Calculated properties

Calculations on LiBeZrAu (F-43m) with AM05+SOC yield a formation energy of -0.27 eV per atom.
Calculations on RbCa2TaO5 (Immm) with r2SCAN+D3(BJ)-ATM yield a formation energy of -3.08 eV per atom.